tetragonal Fe₂IrZn (space group P4/mmm) | r²SCAN | per-atom electron population of the occupied Fe(3d) states: 6.7 | occupied Fe 3d band centre relative to E_F: -2.94 eV | per-atom electron population of the occupied Ir(5d) states: 8.3 | occupied Ir 5d band centre relative to E_F: -3.02 eV | per-atom electron population of the occupied Zn(3d) states: 9.9 | occupied Zn 3d band centre relative to E_F: -7.48 eV
monoclinic YMg₅Pd₆ (space group P2/m) | r²SCAN | unscreened Drude ħω_p: 5.70 eV | smallest principal Drude plasma energy ħω_p: 4.74 eV | lowest plasmon energy: 11.62 eV | plasmonic figure of merit −ε′/ε″ at 633 nm: 0.91 | solar-weighted absorptance of an optically thick sample: 28 % | VLT (10 nm film): 38 %